With DFT-PBEsol, we obtain for LuCo₄P₂ in P4₂/mnm a lowest zone-centre optic mode frequency (negative when imaginary) of 96.22 cm-1.
Calculations on MgTe in P63mc with PET-MAD-S 1.6 (machine-learned potential) yield a lowest zone-centre optic mode frequency (negative when imaginary) of 32.14 cm-1.
Calculations on Cd₂AsCl in P3m1 with PBEsol+D3(BJ) (remark: doubtful: it relaxed to a cell whose proportions differ from the given one's by over 8%) yield a lowest zone-centre optic mode frequency (negative when imaginary) of 23.52 cm-1.
Calculations on RuPtCo4Si6 in I-42m with PET-OMat-S (machine-learned potential) yield a lowest zone-centre optic mode frequency (negative when imaginary) of 84.09 cm-1.